Simulation summary

Compound, Space group, Functional, Net magnetic moment [μB per atom]
LiMg₆CrV₆O₁₄, R-3, r2SCAN+U, 0.0
Fe₈Rh₃Pd, Immm, r²SCAN, 2.3